DFT results

| Crystal | System | Method | Density of states within about 0.2 eV of the Fermi level [states/eV per atom] | Mean Fermi velocity [10⁵ m/s] | Energy relative to the unstrained cell [meV/atom] | Mean in-plane stress, positive in tension [GPa] |
|---|---|---|---|---|---|---|
| body-centered cubic strontium | +1.5% biaxial strain in the (111) plane, other dimensions held | DFT (LDA) | 1.022 | 3.137 | 2.397 | 0.543 |